a-HfO2/1L-MoS2 heterostructure, O atom (bonded to 3 Hf at 2.01 to 2.15 Å; 2.4 Å from the defect's centre; 6.5 Å into the amorphous HfO2 from the other interface) at an O vacancy (charge +2; 5.1 Å into the amorphous HfO2 from the interface) in a stack by PBEsol ΔSCF on HSE06+D3(BJ) geometries (remark: atoms' shifts narrowly missed their lab check; one small model of the interface; includes a wider rearrangement of the stack) -> ΔBE (O 1s, same atom, with defect minus without) 0.73 eV, initial-state term of ΔEB(O 1s) relative to the same atom in the defect-free model 0.82 eV, final-state contribution to the O 1s core-level shift relative to the same atom without the defect -0.09 eV
a-ZrO2/a-Al2O3 stack, O atom (bonded to 3 Al at 1.81 to 1.83 Å; 2.4 Å from the defect's centre; 3.9 Å into the amorphous Al2O3 from the other interface) at an O vacancy (charge 0; 5.2 Å into the amorphous Al2O3 from the interface) in a stack by PBEsol ΔSCF on HSE06 geometries (remark: atoms' shifts narrowly missed their lab check; one small model of the interface) -> ΔBE (O 1s, same atom, with defect minus without) 0.20 eV, initial-state term of ΔEB(O 1s) relative to the same atom in the defect-free model 0.41 eV, final-state contribution to the O 1s core-level shift relative to the same atom without the defect -0.21 eV
hexagonal La2O3 [P-3m1], Ge on La's site next to interstitial O, charge -1, on the O site with 4 La at 2.37 to 2.45 Å, atom: O with 4 La at 2.30 to 2.63 Å and 3 O at 2.84 to 2.87 Å, part of the defect by r2SCAN ΔSCF (remark: such values missed their lab check) -> O 1s binding energy minus its site-averaged value in the defect-free lattice -0.14 eV, O 1s BE shift due to initial-state effects, relative to the pristine bulk value averaged over O sites -0.31 eV, final-state relaxation contribution to the O 1s BE shift from the perfect-lattice O site average 0.17 eV
HfO2/SiO2/Si0.5Ge0.5(001) (channel strained to Si), O atom (bonded to 1 Si at 1.56 Å and 1 Hf at 2.01 Å with an angle of 126°; 0.1 Å into the amorphous HfO2 from the SiO2/HfO2 interface nearest the channel's upper face) in a stack by r2SCAN ΔSCF on HSE06 geometries (remark: atoms' shifts narrowly missed their lab check; one small model of the interface; the alloy is an ordered stand-in; includes this model's interface dipole) -> O 1s CLS (ref. mean BE inside a-SiO2 on the upper channel surface) -1.65 eV
SiO2 on (11-20) 4H-SiC, O atom (bonded to 2 Si at 1.63 Å with an angle of 131°; 2.2 Å from the defect's centre; 0.8 Å into the 4H-SiC from the interface) at a Si vacancy (charge -1; spin moment 1 μB; 2.2 Å into the 4H-SiC from the interface) in a stack by PBEsol ΔSCF on HSE06 geometries (remark: atoms' shifts narrowly missed their lab check; one small model of the interface; the mean of any spin-split line; includes a wider rearrangement of the stack; atoms move off their sites) -> ΔBE (O 1s, same atom, with defect minus without) -0.70 eV
monoclinic HfO2(010) sandwiched between TiN(001) electrodes with an excess of 7.5 O atoms/nm², O atom (bonded to 2 Ti at 1.92 to 2.11 Å and 1 Hf at 2.07 Å; 2.9 Å from the defect's centre; 1.8 Å into the monoclinic HfO2(010) from the electrode's outer plane) at N on O's site (1.5 Å into the monoclinic HfO2(010) from the electrode's outer plane) in a stack by LAK ΔSCF on r2SCAN geometries (remark: atoms' shifts narrowly missed their lab check; one small model of the interface; includes a wider rearrangement of the stack; the shift's zero is unsure by a few tenths of an eV) -> O 1s BE shift (zero at the mean line of defect-free monoclinic HfO2(010), 3–5.5 Å from the metal) -1.23 eV
amorphous In-Ga-Zn oxide (In:Ga:Zn = 1:4:1), O atom (neighbours Ga at 1.84 Å (which has 4 O), Ga at 1.88 Å (5 O), Ga at 1.93 Å (5 O)), defect-free, quenched sample 8 by LAK ΔSCF on r2SCAN geometries (remark: not checked against measurements; a learned potential made the glass) -> O 1s BE shift vs. mean O BE of the defect-free film 0.16 eV
a-HfO2/a-In2O3 stack, O atom (bonded to 1 H at 1.05 Å, 2 Hf at 2.15 Å and 1 In at 2.26 Å; bonded to the added H; 1.7 Å into the amorphous HfO2 from the interface) at Al on In's site with added H (charge +1; 1.0 Å into the amorphous HfO2 from the interface) in a stack by PBEsol ΔSCF on HSE06 geometries (remark: atoms' shifts narrowly missed their lab check; one small model of the interface; includes this model's interface dipole) -> O 1s core-level shift with respect to the mean binding energy in the interior of a-In2O3 without the defect 1.10 eV, O 1s initial-state shift with respect to the average binding energy in the interior of the amorphous In2O3 without the defect 0.27 eV, final-state term in ΔEB(O 1s), taking the interior mean of the defect-free amorphous In2O3 as zero 0.83 eV
amorphous In-Ga-Zn oxide (In:Ga:Zn = 1:3:6), O atom (neighbours Ga at 1.84 Å (which has 4 O), Zn at 1.93 Å (4 O), In at 2.21 Å (6 O); 3.0 Å from the defect) at an O vacancy (charge +2; the missing O was bonded to 1 Ga and 3 Zn; nearest metals Zn at 2.0 Å, Zn at 2.0 Å, Ga at 2.2 Å, Zn at 2.8 Å and Ga at 3.0 Å) by LAK ΔSCF on r2SCAN geometries (remark: not checked against measurements; a learned potential made the glass; includes a lasting rearrangement of the glass; without the cell's charged background, about 0.2 eV higher per unit of positive charge) -> O 1s BE shift vs. mean O BE of the defect-free film -0.43 eV
amorphous Al2O3 on amorphous InGaZnO4, O atom (bonded to 1 H at 1.00 Å and 3 Ga at 1.95 to 2.12 Å; bonded to the added H; 4.1 Å into the amorphous InGaZnO4 from the interface) at N on O's site with added H (charge +6; 3.7 Å into the amorphous InGaZnO4 from the interface) in a stack by PBEsol ΔSCF on HSE06 geometries (remark: atoms' shifts narrowly missed their lab check; one small model of the interface; includes a wider rearrangement of the stack; an unsure alignment; atoms move off their sites) -> ΔBE (O 1s, same atom, with defect minus without) 2.66 eV, initial-state term of ΔEB(O 1s) relative to the same atom in the defect-free model 2.25 eV, final-state contribution to the O 1s core-level shift relative to the same atom without the defect 0.41 eV
amorphous oxide of In and Zn in the atomic ratio 2:1, O atom (neighbours In at 2.11 Å (which has 5 O), In at 2.17 Å (6 O), In at 2.26 Å (5 O), Zn at 2.27 Å (5 O)), undefected host, quenched structure no. 5 by HSE06 ΔSCF on r2SCAN geometries (remark: not checked against measurements; a learned potential made the glass) -> O 1s BE shift vs. mean O BE of the defect-free film -0.21 eV
amorphous multicomponent oxide with In, Ga and Zn cations in a mole ratio of 1:2:1, O atom (neighbours Ga at 1.84 Å (which has 4 O), Zn at 1.91 Å (4 O), In at 2.15 Å (5 O)), undefected host, quenched structure no. 6 by LAK ΔSCF on r2SCAN geometries (remark: not checked against measurements; a learned potential made the glass) -> O 1s BE shift vs. mean O BE of the defect-free film 0.06 eV
amorphous oxide of Ga and Zn in the atomic ratio 2:1, O atom (of a hydroxyl; neighbours Ga at 1.91 Å (which has 5 O), Zn at 1.94 Å (4 O); H at 0.975 Å; 0.97 Å from the defect) at interstitial H (charge +1; as a hydroxyl; nearest metals Zn at 2.3 Å, Ga at 2.4 Å, Ga at 2.9 Å, Zn at 3.0 Å and Ga at 3.1 Å) by HSE06 ΔSCF on r2SCAN geometries (remark: a learned potential made the glass; includes a lasting rearrangement of the glass; without the cell's charged background, about 0.2 eV higher per unit of positive charge) -> O 1s BE shift vs. mean O BE of the defect-free film 1.22 eV
(001)Si/Si4O5N2 structure, O atom (bonded to 2 Si at 1.62 to 1.64 Å with an angle of 136°; 2.7 Å from the defect's centre; 0.1 Å into the Si from the interface) at interstitial O (charge 0; 0.5 Å into the Si from the interface) in a stack by PBEsol ΔSCF on HSE06 geometries (remark: atoms' shifts narrowly missed their lab check; one small model of the interface; includes this model's interface dipole) -> O 1s core-level shift with respect to the mean binding energy in the interior of a-Si4O5N2 without the defect -0.83 eV, O 1s initial-state shift with respect to the average binding energy in the interior of the amorphous Si4O5N2 without the defect -0.11 eV, final-state term in ΔEB(O 1s), taking the interior mean of the defect-free amorphous Si4O5N2 as zero -0.72 eV
a-SiO2/a-InGaZnO4 stack, O atom (bonded to 1 H at 0.97 Å, 1 Zn at 2.11 Å and 2 In at 2.20 to 2.42 Å; bonded to the added H; 2.0 Å into the amorphous InGaZnO4 from the interface) at an O vacancy with added H and F (charge +2; 2.9 Å into the amorphous InGaZnO4 from the interface) in a stack by HSE06 ΔSCF (remark: atoms' shifts narrowly missed their lab check; one small model of the interface; includes a wider rearrangement of the stack) -> O 1s core-level shift with respect to the mean binding energy in the interior of a-InGaZnO4 without the defect 1.63 eV
a-HfO2/1L-WSe2 heterostructure, O atom (bonded to 2 Hf at 1.95 to 1.99 Å with an angle of 108°; 4.0 Å from the defect's centre; 0.8 Å into the amorphous HfO2 from the interface) at a Se vacancy with added 2 H (charge -1; spin moment 1 μB; 2.0 Å into the monolayer WSe2 from the interface) in a stack by r2SCAN ΔSCF on HSE06+D3(BJ) geometries (remark: atoms' shifts narrowly missed their lab check; one small model of the interface; the mean of any spin-split line) -> O 1s core-level shift with respect to the mean binding energy in the interior of a-HfO2 without the defect -0.66 eV
clean (0001) face of Al2O3 in the alpha phase, O atom (bonded to C, and to Al of the surface) of intact adsorbed HCHO, θ = 0.73 nm⁻² by HSE06 ΔSCF on r2SCAN+rVV10 geometries (remark: not checked against measurements) -> O 1s binding energy minus that of O bonded to C in gaseous HCHO -3.31 eV
ordered Hf0.5Zr0.5O2 [Pc], Al_Zr-Ta_Hf complex, polar orthorhombic phase, Hf and Zr in alternate (001) planes, charge 0, atom: O with 1 Ta at 1.94 Å, 1 Zr at 2.06 Å and 1 Hf at 2.17 Å, 1.9 Å from the defect by r2SCAN ΔSCF (remark: such values missed their lab check) -> O 1s core-level shift relative to the same site in the perfect crystal -0.14 eV, O 1s binding energy minus its site-averaged value in the defect-free lattice 0.07 eV, initial-state contribution to the O 1s core-level shift relative to the same site in the perfect crystal -0.09 eV, core-hole screening component of the oxygen 1s XPS chemical shift vs. the same crystallographic site in the defect-free crystal -0.05 eV
amorphous multicomponent oxide with In, Ga and Zn cations in a mole ratio of 1:1:2, O atom (neighbours Ga at 1.86 Å (which has 4 O), Zn at 1.92 Å (4 O), In at 2.16 Å (6 O); 2.36 Å from the defect) at interstitial H (charge -1; as H on metal; nearest metals Zn at 1.6 Å, Ga at 1.8 Å, Zn at 2.9 Å, Ga at 3.0 Å and Ga at 3.3 Å) by r2SCAN ΔSCF (remark: not checked against measurements; a learned potential made the glass; usually not the lowest form at this charge; includes a lasting rearrangement of the glass; without the cell's charged background, about 0.2 eV higher per unit of positive charge) -> O 1s BE shift vs. mean O BE of the defect-free film -1.04 eV
orthorhombic Hf0.5Zr0.5O2(100) on amorphous SiO2, O atom (bonded to 2 Hf at 2.12 to 2.20 Å and 2 Zr at 2.15 to 2.21 Å; 2.4 Å from the defect's centre; 5.2 Å into the orthorhombic Hf0.5Zr0.5O2 from the interface) at an O vacancy (charge -2; 5.9 Å into the orthorhombic Hf0.5Zr0.5O2 from the interface) in a stack by r2SCAN ΔSCF on HSE06 geometries (remark: atoms' shifts narrowly missed their lab check; one small model of the interface; the alloy is an ordered stand-in) -> ΔBE (O 1s, same atom, with defect minus without) -0.24 eV
a-Al2O3/a-In3GaZn2O8 stack, O atom (bonded to 2 Ga at 1.81 to 1.91 Å and 1 Zn at 1.94 Å; 2.7 Å from the defect's centre; 2.3 Å into the amorphous In3GaZn2O8 from the interface) at an O vacancy with added NH (charge +3; spin moment 1 μB; 1.0 Å into the amorphous In3GaZn2O8 from the interface) in a stack by PBEsol ΔSCF on HSE06 geometries (remark: atoms' shifts narrowly missed their lab check; one small model of the interface; the mean of any spin-split line; includes a wider rearrangement of the stack; atoms move off their sites) -> ΔBE (O 1s, same atom, with defect minus without) 0.38 eV
baddeleyite-type hafnium dioxide, In_Hf-Ti_Hf complex, charge -1, atom: O with 1 Ti at 1.83 Å, 1 Hf at 2.16 Å and 1 In at 2.17 Å, 1.8 Å from the defect by PBEsol ΔSCF on r2SCAN geometries (remark: such values missed their lab check) -> O 1s core-level shift relative to the same site in the perfect crystal -0.19 eV, O 1s binding energy minus its site-averaged value in the defect-free lattice -0.43 eV
alpha-quartz GeO2 [P3121], F on O's site next to a vacancy of Ge, charge -3, atom: O with 2 Ge at 1.75 to 1.90 Å, part of the defect by PBEsol ΔSCF on r2SCAN geometries (remark: such values missed their lab check; an unsure alignment) -> ΔBE(O 1s) vs. defect-free bulk -2.84 eV
SiO2/Si0.75Ge0.25(001) strained to Si, O atom (bonded to 2 Si at 1.60 Å with an angle of 164°; 5.5 Å from the defect's centre; 3.6 Å into the amorphous SiO2 from the interface) at interstitial H (charge +1; 4.8 Å into the amorphous SiO2 from the interface) in a stack by HSE06 ΔSCF (remark: atoms' shifts narrowly missed their lab check; one small model of the interface; the alloy is an ordered stand-in) -> O 1s core-level shift with respect to the mean binding energy in the interior of a-SiO2 without the defect 0.54 eV
monoclinic HfO2(010) between Mo(110) electrodes with 5.6 more O per nm², O atom (bonded to 1 Al at 2.06 Å and 3 Hf at 2.08 to 2.23 Å; bonded to the added Al; 4.4 Å into the monoclinic HfO2(010) from the electrode's outer plane) at Al on Hf's site (3.3 Å into the monoclinic HfO2(010) from the electrode's outer plane) in a stack by LAK ΔSCF on r2SCAN geometries (remark: atoms' shifts narrowly missed their lab check; one small model of the interface; atoms move off their sites) -> ΔBE (O 1s, same atom, with defect minus without) -0.19 eV
amorphous oxide of In and Zn in the atomic ratio 5:1, O atom (neighbours In at 2.12 Å (which has 5 O), In at 2.17 Å (5 O), In at 2.22 Å (6 O)), undefected host, quenched structure no. 6 by LAK ΔSCF on r2SCAN geometries (remark: not checked against measurements; a learned potential made the glass) -> O 1s BE shift vs. mean O BE of the defect-free film 0.19 eV
metal-insulator-metal stack (amorphous Al2O3, W(110) electrodes, O excess of 6.2 atoms/nm²), O atom (bonded to 3 Al at 1.71 to 1.91 Å; 2.6 Å from the defect's centre; 5.3 Å into the amorphous Al2O3 from the electrode's outer plane) at an O vacancy (3.8 Å into the amorphous Al2O3 from the electrode's outer plane) in a stack by r2SCAN ΔSCF (remark: atoms' shifts narrowly missed their lab check; one small model of the interface; the stack has a lower, rebuilt form; includes a wider rearrangement of the stack; a lower structure may be missing) -> ΔBE (O 1s, same atom, with defect minus without) 1.05 eV
Al2O3 on Ga-terminated GaSb(001), O atom (bonded to 3 Al at 1.71 to 1.89 Å; 1.8 Å into the amorphous Al2O3 from the interface) in a stack by HSE06 ΔSCF (remark: atoms' shifts narrowly missed their lab check; one small model of the interface) -> ΔBE(O 1s) vs. the amorphous Al2O3 interior mean -0.97 eV
amorphous oxide of In and Ga in the atomic ratio 2:1, O atom (neighbours In at 2.16 Å (which has 5 O), In at 2.21 Å (6 O), In at 2.22 Å (6 O), In at 2.31 Å (5 O)), undefected host, quenched structure no. 3 by r2SCAN ΔSCF (remark: not checked against measurements; a learned potential made the glass) -> O 1s BE shift vs. mean O BE of the defect-free film -0.08 eV
amorphous oxide of In and Ga in the atomic ratio 1:5, O atom (of a hydroxyl; neighbours Ga at 1.99 Å (which has 5 O), Ga at 2.18 Å (6 O), In at 2.25 Å (6 O); H at 0.967 Å; 0.97 Å from the defect) at interstitial H (charge -1; as a hydroxyl; nearest metals Ga at 2.4 Å, Ga at 2.7 Å, In at 2.7 Å, Ga at 2.8 Å and In at 3.2 Å) by LAK ΔSCF on r2SCAN geometries (remark: a learned potential made the glass; it may ionize in a larger cell; metals trap two of the electrons, and in HSE06 such forms are almost never as stable as charge +1; without the cell's charged background, about 0.2 eV higher per unit of positive charge) -> O 1s BE shift vs. mean O BE of the defect-free film 1.68 eV
amorphous form of Ga2O3, O atom (neighbours Ga at 1.81 Å (which has 4 O), Ga at 1.89 Å (5 O), Ga at 1.94 Å (5 O)), undefected host, quenched structure no. 5 by LAK ΔSCF on r2SCAN geometries (remark: not checked against measurements; a learned potential made the glass) -> O 1s BE shift vs. mean O BE of the defect-free film -0.73 eV
bare Si0.5Ge0.5(100), with buckled dimers (p(2×2)), O atom (in OH; bonded to H, and to Si and Ge of the surface) of reacted H2O2 (split into OH (on Ge and Si) and OH (on Si)), coverage 0.82 per nm² by HSE06 ΔSCF on r2SCAN+rVV10 geometries (remark: not checked against measurements; one random arrangement of the alloy; other products may be lower) -> ΔEB(O 1s) relative to gas-phase H2O2 (O bonded to H and O) -2.88 eV